Q: What does DFT (PBEsol) give for a neutral vacant Ir site in MgIr4NiGa2 (P4/mmm) (32-atom simulation cell)?
A: The density of states within about 0.4 eV of the Fermi energy is 0.682 states/eV per atom, the M_tot per cell is 0.000 Bohr magnetons and the highest spin moment of any atom is 0.000 Bohr magnetons.

Task: estimate the WC result for Pb2Cd6Se4TeS3 (Fmm2) (remark: doubtful: it includes the strain energy of another functional's geometry).
Answer: E_f -0.5 eV atom⁻¹

Task: estimate the BEEF-vdW result for a two-dimensional crystal of Zr2TiTe6.
Answer: vacuum work function 5.2 eV

Q: What does DFT-LDA give for beta-Ta2N?
A: The density of states within about 0.4 eV of the Fermi energy is 0.365 states/eV per atom.

Q: What does DFT (PBEsol) give for a Sn substitutional on Bi in Ba2SrNBi (P2/m) (substituted fraction x = 1/6) (remark: doubtful)?
A: The substitutional energy is 1.0 eV.

Task: estimate the MS-PBEl result for the (100) surface of Ni3Al (Pmmn) (8.1 Å film).
Answer: vacuum work function 4.9 eV

Q: What does r2SCAN meta-GGA give for a neutral vacant P site in BaPdCu5P2 (P4/mmm) (36-atom simulation cell)?
A: The mean radial shift ⟨Δr⟩ of the defect's first neighbours (negative if inward) is -0.039 Å and the max. displacement of host atoms is 0.129 Å.

Task: estimate the r2SCAN+rVV10 result for Te substituting for Ga in α-Ga2O3 (R-3c) (1 in 16).
Answer: theoretical widest band gap in the vicinity of the Fermi level 2.214 eV and theoretical energy gap between occupied and unoccupied states 0.000 eV
When undoped Ga2O3 (α, corundum, R-3c) is measured, the band gap is 5.1 eV.